orthorhombic Y3Rh intermetallic (Pnma, no. 62), (021) face by DFT-r2SCAN => electron work function 3.1 eV
tetragonal tantalum molybdenum nitride (TaMoN) (P4/nmm, no. 129) by DFT-r2SCAN => modulus of elasticity in shear 183 GPa, Young modulus 462 GPa
orthorhombic AsInSe (Pbam, no. 55) by DFT-r2SCAN => ion-clamped dielectric constant (r²SCAN) 8.17
wolframite-type nickel tungsten oxide, transition: Néel by HSE06 fit to orders, Monte Carlo => antiferromagnetic ordering temperature T_N by HSE06 total-energy mapping 31 K; vs observed: Néel temperature 67 K (wolframite)
monoclinic BiS6Sb3 (P21/m, no. 11) by DFT-HSE06 => computed direct gap Eg^dir 1.82 eV
LaMg5Hg2 (Immm) by DFT-r2SCAN => mean atomic volume 24 Å^3/atom
rhombohedral iron cobalt silicide (Fe3Co3Si2) (R3m, no. 160) by DFT-r2SCAN => incompressibility 241 GPa
mu-Fe6Ta7 by r2SCAN+DMFT at 600 K with a fixed double counting, paramagnetic => paramagnetic DMFT band gap 0.0 eV, largest unscreened (instantaneous) local moment along one axis within DMFT 1.90 μB, long-time local moment from DMFT 0.71 μB
tetragonal strontium lead titanium oxide (SrPbTi2O6) (I4mm, no. 107) by DFT-HSE06 => computed direct gap Eg^dir 3.59 eV, bandgap calculated with spin–orbit coupling (SOC) 3.20 eV; vs observed: Pb0.5Sr0.5TiO3 (alloy): optical gap 3.55 eV (film)
rhombohedral Mn4Co3 intermetallic (R-3, no. 148), (4-3-11) face by DFT-r2SCAN => surface formation energy 2.6 J/m2
rhombohedral niobium nitride (Nb3N2) (R-3c, no. 167), (01-12) face by DFT-r2SCAN => surface formation energy 2.4 J/m2
orthorhombic erbium cobalt boride (ErCoB) (Pnma, no. 62), (101) face, non-spin-polarized by DFT-r2SCAN => electron work function 2.9 eV
tetragonal Ag2BeSiTe4 (I-4, no. 82) by DFT-r2SCAN => incompressibility 50 GPa
orthorhombic holmium indium selenide (Ho4InSe2) (Cmcm, no. 63) by r2SCAN+rVV10 (remark: 4f moments left out) => magnetic moment 0.0 μ_B/atom
monoclinic ordered Sc0.125Ga0.875N(021) surface (Cm, no. 8) by DFT-r2SCAN => surface formation energy 1.7 J/m2
orthorhombic zirconium tantalum silicide (Zr3TaSi2) (Fmm2, no. 42), (100) face by DFT-r2SCAN => surface formation energy 2.3 J/m2